DFT results

Within r2SCAN, an O atom (bonded to 2 In and 1 Zn; 2.95 Å from the defect) at an O vacancy (charge 0; the missing O was bonded to 1 In, 1 Ga and 1 Zn; nearest metals Ga at 1.6 Å, Zn at 1.6 Å, In at 2.0 Å, In at 3.5 Å and Ga at 3.6 Å) in a-InGaZnO (In:Ga:Zn = 2:1:2) (remark: such values missed their lab check; a learned potential made the glass) is found to have an oxygen-17 quadrupolar coupling C_Q of 4.65 MHz and a η_Q of 0.34.
Within LAK on r2SCAN geometries, an O atom (bonded to 1 In and 2 Ga; 3.07 Å from the defect) at an O vacancy holding one H (charge +1; as H on metal; the missing O was bonded to 1 Ga and 2 Zn; nearest metals Ga at 1.5 Å, Zn at 2.0 Å, Zn at 2.6 Å, Ga at 2.9 Å and Ga at 2.9 Å) in a-InGaZnO4 cooled at a rate of 3 × 10¹² K/s (remark: such values missed their lab check; a learned potential made the glass; includes a lasting rearrangement of the glass) is found to have an oxygen-17 quadrupolar coupling C_Q of 5.48 MHz.
Within r2SCAN, an O atom (bonded to 4 In; 3.77 Å from the defect) at interstitial H (charge +1; as a hydroxyl; nearest metals In at 2.5 Å, In at 2.6 Å, In at 2.7 Å, In at 2.7 Å and In at 2.7 Å) in amorphous In2O3 (remark: such values missed their lab check; a learned potential made the glass; the sign means little, as η is near 1) is found to have an oxygen-17 quadrupolar coupling C_Q of 1.99 MHz and a η_Q of 0.96.
An O atom (bonded to 2 In and 1 Ga at 1.82 to 2.26 Å) in a-InGaZnO (In:Ga:Zn = 2:3:1) (melt-quench model no. 2, without defects) was studied in r2SCAN (remark: such values missed their lab check; a learned potential made the glass), where its oxygen-17 quadrupolar coupling C_Q equals -4.27 MHz and its η_Q equals 0.58.
An O atom (bonded to 2 In and 1 Zn at 1.99 to 2.05 Å) in amorphous In-Zn oxide (In:Zn = 2:1) (defect-free, quenched sample 1) was studied in LAK on r2SCAN geometries (remark: such values missed their lab check; a learned potential made the glass), where its oxygen-17 quadrupolar coupling C_Q equals 4.15 MHz.
Within r2SCAN, an O atom (bonded to 2 In and 2 Zn at 1.95 to 2.22 Å) in amorphous In-Ga-Zn oxide (In:Ga:Zn = 3:1:2) (defect-free, quenched sample 6) (remark: such values missed their lab check; a learned potential made the glass; the sign means little, as η is near 1) is found to have an oxygen-17 quadrupolar coupling C_Q of 1.61 MHz and a η_Q of 0.97.
Within LAK on r2SCAN geometries, an O atom (bonded to 4 In; 2.72 Å from the defect) at an O vacancy (charge +2; the missing O was bonded to 4 In; nearest metals In at 2.1 Å, In at 2.3 Å, In at 2.3 Å, In at 2.6 Å and Zn at 3.0 Å) in amorphous In-Zn mixed oxide with a molar In-to-Zn ratio of 1:1 (remark: such values missed their lab check; a learned potential made the glass) is found to have an oxygen-17 quadrupolar coupling C_Q of 1.96 MHz.
An O atom (bonded to 2 In and 2 Zn; 2.47 Å from the defect) at an O vacancy holding two H (charge 0; as two H on metals; the missing O was bonded to 3 In and 1 Zn; nearest metals In at 2.1 Å, Zn at 2.1 Å, In at 2.2 Å, In at 2.6 Å and Zn at 2.9 Å) in amorphous In-Zn mixed oxide with a molar In-to-Zn ratio of 1:3 was studied in HSE06 on r2SCAN geometries (remark: such values missed their lab check; a learned potential made the glass), where its oxygen-17 quadrupolar coupling C_Q equals 2.99 MHz.